{"formula": "Co₃In₄Ga₃", "sg": "No. 229", "xc": "DFT (r2SCAN)", "rigidity modulus [GPa]": 44, "elastic modulus (E) [GPa]": 113}
{"formula": "TiFe₂As", "sg": "No. 139", "xc": "DFT (r2SCAN)", "rigidity modulus [GPa]": 86, "elastic modulus (E) [GPa]": 222}
{"formula": "NbMn₂C₂", "sg": "No. 166", "xc": "DFT (r2SCAN)", "rigidity modulus [GPa]": 124, "elastic modulus (E) [GPa]": 307}
{"formula": "ScZr₃B₈", "sg": "No. 191", "xc": "DFT (r2SCAN)", "rigidity modulus [GPa]": 236, "elastic modulus (E) [GPa]": 529}
{"formula": "CuCrS₂ (copper chromium disulfide)", "sg": "No. 160", "xc": "DFT (r2SCAN)", "rigidity modulus [GPa]": 47, "elastic modulus (E) [GPa]": 123}
{"formula": "TiTa₂Fe₄IrSn₃", "sg": "No. 119", "xc": "DFT-PBEsol", "rigidity modulus [GPa]": 85, "elastic modulus (E) [GPa]": 221}
{"formula": "Ti₄Nb₃Sn", "sg": "No. 229", "xc": "DFT (r2SCAN)", "rigidity modulus [GPa]": 39, "elastic modulus (E) [GPa]": 107}
{"formula": "Hg₄InAsSe₄", "sg": "No. 160", "xc": "r2SCAN+rVV10", "rigidity modulus [GPa]": 15, "elastic modulus (E) [GPa]": 41}